Calculated properties

PBEsol ΔSCF on r²SCAN+rVV10 geometries predicts that a C atom (in a molecule with no bond to the surface; bonded to 2 H, N and C) of intact adsorbed BuNH2 on α-cristobalite SiO2(101) with 2.4 OSiMe3 and 2.4 OH per nm² (coverage 0.61 per nm²) (remark: its lab check passed, but had no case like this; one of several forms of this termination) has a core-level C 1s binding energy (from the vacuum level of the adsorbate-free surface, calibrated to one measured line) of 290.51 eV. PBEsol ΔSCF on r²SCAN+rVV10 geometries gives a C atom (in C4H10AlO3; bonded to 3 H and C) of the adsorbed product of the step O-AlEt2* + O3 → O-AlEt(CH2CH2-OOOH)* (earlier: AlEt3 monomer binds at O-H and loses Et as C2H6) on hydroxylated α-Al2O3(0001) termination with 15.3 μ-OH/nm² (coverage 0.73 per nm²) (remark: its lab check passed, but had no case like this; the product may have lower forms) a core-level C 1s binding energy (from the vacuum level of the adsorbate-free surface, calibrated to one measured line) of 288.59 eV. PBEsol ΔSCF on r²SCAN+rVV10 geometries predicts that a C atom (bonded to F and 2 C, and to Ga of the surface; one of 2 alike) of intact adsorbed hexafluorobutadiene on bare GaN(10-10) (coverage 1.01 per nm²) (remark: its lab check passed, but had no case like this) has a core-level C 1s binding energy (from the vacuum level of the adsorbate-free surface, calibrated to one measured line) of 291.09 eV. HSE06 ΔSCF on r²SCAN+rVV10 geometries gives a C atom (in C6H16NSi; bonded to H, N and 2 C; one of 2 alike) of reacted SiH3(NiPr2) (split into C6H16NSi (on Cu and O) and H (on Cu)) on bare Cu2O(111) (coverage 0.81 per nm²) (remark: its lab check passed, but had no case like this; another termination may be more stable; the surface is metastable, as it has a lower form; includes a rearrangement of the slab; other products may be lower; less sure, as electrons probably drifted into a level that the hole pulls down) a core-level C 1s binding energy (from the vacuum level of the adsorbate-free surface, calibrated to one measured line) of 291.55 eV. r²SCAN ΔSCF on r²SCAN+rVV10 geometries gives a C atom (bonded to H, C and N; C-C 1.36 Å, C-N 1.38 Å) of intact adsorbed pyrrole on bare (100)-oriented germanium surface with asymmetric dimers in a primitive (2×2) pattern (coverage 0.78 per nm²) (remark: less sure, as electrons probably drifted into a level that the hole pulls down) a core-level C 1s binding energy (from the vacuum level of the adsorbate-free surface, calibrated to one measured line) of 290.39 eV. HSE06 ΔSCF on r²SCAN+rVV10 geometries predicts that a C atom (bonded to 3 H and N; one of 8 alike) of intact adsorbed Ti(NMe2)4 on bare GaAs(110) (coverage 0.74 per nm²) (remark: its lab check passed, but had no case like this) has a core-level C 1s binding energy (from the vacuum level of the adsorbate-free surface, calibrated to one measured line) of 291.20 eV. HSE06 ΔSCF on r²SCAN+rVV10 geometries predicts that a C atom (in C3H9Si; bonded to 3 H and Si; C-Si 1.86 Å; one of 2 alike) of reacted SiHMe3 (split into C3H9Si (on Hf and O) and H (on Hf)) on clean (001) face of HfO2 in the monoclinic phase (coverage 0.95 per nm²) (remark: its lab check passed, but had no case like this; the surface is metastable, as it has a lower form; other products may be lower) has a core-level C 1s binding energy (from the vacuum level of the adsorbate-free surface, calibrated to one measured line) of 289.68 eV. r²SCAN ΔSCF on r²SCAN+rVV10 geometries predicts that a C atom (bonded to 2 C, and to 2 Rh of the surface) of intact adsorbed dicobalt hexacarbonyl tert-butylacetylene on pristine rhodium (111) substrate (coverage 1.01 per nm²) (remark: its lab check passed, but had no case like this; partly dissociated, with a bond stretched by over 18%; at best metastable, as a reacted form is lower) has a core-level C 1s binding energy (from the Fermi level, calibrated to one measured line) of 283.62 eV. RPBE ΔSCF on r²SCAN+rVV10 geometries predicts that a C atom (in CH3In; bonded to 3 H and In) of the adsorbed product of the step InMe2* → InMe* + Me* (earlier: InMe3 dissociates at its bond to Me) on bare TiN(100) surface (coverage 0.86 per nm²) (remark: its lab check passed, but had no case like this; the program warned about the relaxation's electronic state; the product may have lower forms) has a core-level C 1s binding energy (from the Fermi level, calibrated to one measured line) of 283.92 eV. RPBE ΔSCF on r²SCAN+rVV10 geometries predicts that a C atom (bonded to N and 2 C, and to W of the surface; C-N 1.41 Å, C-C 1.42 to 1.45 Å, C-surface W 2.20 Å) of intact adsorbed benzotriazole on pristine tungsten (110) substrate (coverage 0.88 per nm²) (remark: its lab check passed, but had no case like this) has a core-level C 1s binding energy (from the Fermi level, calibrated to one measured line) of 285.41 eV. r²SCAN ΔSCF on r²SCAN+rVV10 geometries predicts that a C atom (in C2H4O2; bonded to 3 H and C) of reacted acetic acid (inserted into a surface Si-Si bond) on bare silicon (111) in the adatom and rest-atom (2×2) reconstruction (coverage 0.65 per nm²) (remark: the real surface's full reconstruction is left out; other products may be lower) has a core-level C 1s binding energy (from the vacuum level of the adsorbate-free surface, calibrated to one measured line) of 288.98 eV. RPBE ΔSCF on r²SCAN+rVV10 geometries predicts that a C atom (in C6H18N3Ti; bonded to 3 H and N; one of 6 alike) of the adsorbed product of the step Ti(NMe2)4 → Ti(NMe2)3* + NMe2* on bare Co(0001) (coverage 1.19 per nm²) (remark: its lab check passed, but had no case like this; the product may have lower forms; the hole is probably overscreened in this small cell; a charge-transfer final state, so the main line may lie higher) has a core-level C 1s binding energy (from the Fermi level, calibrated to one measured line) of 286.00 eV.